Calculated properties

[harmonic transition-state theory on r2SCAN+rVV10//rev-vdW-DF2] the reaction Co(CH3C(O)CC(CH3)O)(acac)* → Co(acac)* + CH3C(O)CC(CH3)O* on Co/Si-terminated CoSi2(110), acac: acetylacetonate (remark: the same calculation in rev-vdW-DF2 missed its lab check on barriers; the barrier may be too low, as DFT didn't follow the whole path; the barrier may be far too high, as the path may not begin at the reactant's lowest pose): log10 of the forward rate constant in s⁻¹ at 200 °C = 8.7, log10 of the forward rate constant in s⁻¹ at 300 °C = 9.3, log10 of the forward rate constant in s⁻¹ at 400 °C = 9.7
[ωB97M-V/SMD//B3LYP-D4] the aqueous cleavage of the Si-Ge bond of Si(GeH3)(OH)2-GeH3 (a cluster model of SiGe) by HF, 2 further explicit waters, etchant at 1 mol/L, an alternative to the lowest path found, associative path (remark: this method missed its lab check; ωB97M-V's barriers for Ge and SiGe are far above those from measured etch rates): ΔG‡(25 °C, largest rise from reactants or any earlier minimum) = 69.9 kJ mol⁻¹
[RPBE on r2SCAN geometries] an extra Sn atom in amorphous Ru46W28N26, relaxed from the largest voids, mean over sites (remark: not checked against measurements; a learned potential made the glass): solution energy relative to bulk Sn = 0.68 eV
[r2SCAN+rVV10] one CO2 molecule on free-standing monolayer h-BN with a 13-atom hole (the three rings about one B) whose 9 rim atoms each carry one H: vibrational zero-point correction to the saddle-point energy for permeation, measured from the free gas = 0.013 eV
[DFT-r2SCAN] amorphous In-Ga-Zn oxide (In:Ga:Zn = 3:2:1), Zn atom (bonded to 4 O; 2.94 Å from the defect) at an O vacancy (charge +2; the missing O was bonded to 2 In, 1 Ga and 1 Zn; nearest metals In at 2.4 Å, In at 2.5 Å, Ga at 2.6 Å, Zn at 2.9 Å and Zn at 3.0 Å) (remark: such values missed their lab check; a learned potential made the glass): nuclear quadrupole coupling constant C_Q of ⁶⁷Zn = 27.4 MHz, electric field gradient asymmetry parameter = 0.62
[r2SCAN+rVV10 on rev-vdW-DF2 geometries] clean (-111) surface of monoclinic ZrO₂, ordered monolayer of the phosphonic acid C11H23O3P (R-PO(OH)2 → RPO3H* + H*, R = undec-10-enyl, H* on a surface anion) (remark: this kind of calculation missed its lab check; at one density or more, a proton has passed between the heads, so the equation gives their average form; at one density or more, protons moved, so the layer isn't quite the equation's product): packing density with the lower energy per molecule (2.25 vs. 4.51) = 2.25 molecules/nm²
[DFT-r2SCAN] a-InGaO (In:Ga = 2:1), O atom (neighbours Ga at 1.86 Å (which has 4 O), In at 2.12 Å (6 O), In at 2.14 Å (5 O); 2.58 Å from the defect) at interstitial H (charge -1; as H on metal; nearest metals In at 1.8 Å, In at 1.8 Å, Ga at 3.0 Å, Ga at 3.1 Å and In at 3.3 Å) (remark: not checked against measurements; a learned potential made the glass; usually not the lowest form at this charge; without the cell's charged background, about 0.2 eV higher per unit of positive charge; with the core hole its sign may differ): initial-state O 1s binding energy relative to the average for oxygen in the defect-free film = -0.86 eV, ΔE_B(O 1s, initial state) with respect to the same site in the defect-free cell = -0.66 eV
[HSE06 on r2SCAN geometries] a-InZnO (In:Zn = 2:1), In atom (bonded to 5 O and 1 H; to 6 O without the defect; 2.05 Å from the defect) at an O vacancy holding one H (charge -1; as H on metal; the missing O was bonded to 4 In; nearest metals In at 2.0 Å, In at 2.2 Å, In at 2.3 Å, In at 2.6 Å and Zn at 3.5 Å) (remark: such values missed their lab check, which had only other elements; a learned potential made the glass; it may ionize in a larger cell; metals trap two of the electrons, and in HSE06 such forms are almost never as stable as charge +1): ¹¹⁵In quadrupolar coupling constant C_Q = -110 MHz
[DFT-r2SCAN] In-Ga-Zn oxide (amorphous, 5:1:6 metal atomic ratio), In atom (bonded to 5 O; 2.61 Å from the defect) at an O vacancy with one H 2.5 Å away (charge -1; as H on metal; the missing O was bonded to 2 In and 2 Zn; the metals nearest to the vacant site are In at 1.6 Å, In at 1.9 Å, In at 2.5 Å, Zn at 2.5 Å and Zn at 2.8 Å) (remark: such values missed their lab check, which had only other elements; a learned potential made the glass; it may ionize in a larger cell; metals trap two of the electrons, and in HSE06 such forms are almost never as stable as charge +1; includes a lasting rearrangement of the glass): ¹¹⁵In quadrupolar coupling constant C_Q = -162 MHz, electric field gradient asymmetry parameter = 0.63
[rev-vdW-DF2] (101) surface of α-cristobalite SiO₂ with 4.9 Q³ silanols/nm², band of the O-H stretch of hydrogen-bonded OH bonded to Si (mixed with the O-H stretch of weakly hydrogen-bonded OH bonded to Hf and Si; the lower in wavenumber of 2 such; one mode per cell) at the reacting site after the step O-HfCl3* + HCOOH → O-HfCl2(O2CH)* + HCl (earlier: HfCl4 binds at O-H and loses Cl as HCl), cell area 1.6 nm² (remark: the product may have lower forms): mean bond length ⟨r⟩ of the stretching bonds = 0.983 Å
[PW6B95-D3(BJ)//ωB97X-D3(BJ)] gaseous Ni(CH3NC(CH3)NCH2)(Me-amd), Me-amd: N,N'-dimethylacetamidinate (remark: spin-contaminated): energy of the quartet relative to the doublet = 34.2 kJ/mol
[rev-vdW-DF2//r2SCAN+rVV10] Ge(111), with one H on each top Ge atom, etch step (*Ge)3GeBr + HBr(g) → (*Ge)2GeBr2 + *GeH (HBr breaking the Ge-Ge back bond), 1.25 nm² cell (remark: not checked against measurements): binding energy of the reactant to the surface (negative if bound) = -0.24 eV, ΔE_rxn from isolated reactants to product = 0.44 eV
[DFT-r2SCAN] AlSb (space group F-43m) doped with 5.4×10²⁰ cm⁻³ C occupying 3.12% of the Sb sublattice, neutral dopants in a periodic supercell, lattice constants fixed at the undoped r2SCAN+rVV10 values, without SOC (remark: the same calculation in HSE06 missed its lab check): optical m* (undoped host, RBA, same hole density p) = 0.417 m_e, unscreened plasma energy E_p for an equal density of holes in the frozen band structure of the undoped crystal = 1.33 eV
[PBEsol ΔSCF on r2SCAN+rVV10 geometries] bare Pd(111), surface Pd atom (bonded to 9 Pd, and to N of the adsorbate; 0.2 Å above the adsorbate-free surface's top heavy atom; one of 2 alike) beside the adsorbed product of the step Ti(NMe2)4 → Ti(NMe2)3* + NMe2*, coverage 0.95 per nm² (remark: its lab check passed, but had no case like this; the product may have lower forms): Pd 3d5/2 BE (vs. E_F, one-point calibration to experiment) = 335.23 eV, Pd 3d5/2 CLS relative to the substrate component = 0.15 eV
[DFT-HSE06] Si, pair made of a substitutional zinc atom and cobalt in an interstitial position (Zn_Si–Coᵢ), charge -1, spin 1, about C3v symmetry, nucleus: Co with 1 Zn at 2.40 Å and 9 Si at 2.48 to 2.78 Å, part of the defect and with the most spin (remark: not checked against measurements): cobalt-59 electric quadrupole coupling constant eQV_zz/h = 7.92 MHz, asymmetry parameter η = 0.00
[rev-vdW-DF2] HCOOH* → COOH* + H* on Ru(0001) with 1.3 2,4-dimethylpentadienyl ligands per nm² preadsorbed, 1.59 nm² cell, dmpd: 2,4-dimethylpentadienyl (remark: this method missed its lab check on clean surfaces' barriers; the saddle has no imaginary mode on a rigid slab; the clean surface's cell may differ in width): transition-state destabilisation relative to the clean surface, both energies referenced to the gas (positive = less stable) = 0.09 eV